BN [F-43m], Cu on B's site, charge 0, spin 1, about C2v symmetry | HSE06 | N↑ − N↓ summed over all B atoms 0.01 electrons | N↑ − N↓ summed over all Cu atoms 0.81 electrons | N↑ − N↓ summed over all N atoms 1.19 electrons